Formula & Symmetry & Theory & Remark & E$_f$ [eV atom⁻¹] \\
\hline
ordered Mg$_{0.25}$Hg$_{0.75}$Se$_{0.25}$Te$_{0.75}$ & R3m & LDA & - & -0.3 \\
La$_2$Pd$_2$SnAs & P$\bar{6}$m2 & vdW-DF-cx & doubtful: it includes the strain energy of another functional's geometry & -1.0 \\
W2IrRh5 & Amm2 & RPA@r2SCAN & - & -0.3 \\
BeAg2SnTe3Se & P1 & HSE06 & - & -0.3 \\
Mo$_2$CuRuNi$_2$Ga$_2$ & C222 & PBEsol & - & -0.1 \\
WMoSiN & Pmm2 & AM05 & doubtful: it includes the strain energy of another functional's geometry & -0.2 \\
BaV$_2$As$_2$O$_{11}$ & R$\bar{3}$m & r2SCAN+D3(BJ) & - & -2.1 \\
AgInSe$_2$O$_8$ & C2/m & HSE06 & - & -0.8 \\
SrPd3Au2 & P6/mmm & WC & doubtful: it includes the strain energy of another functional's geometry & -0.5 \\
Na2Zn2PAs & P-6m2 & PBEsol & - & -0.4 \\
WNbC$_2$ & Pmm2 & MACE-MPA-0 (machine-learned potential) & - & -0.2 \\
W$_2$O$_3$ & R$\bar{3}$c & PBEsol & - & -1.6 \\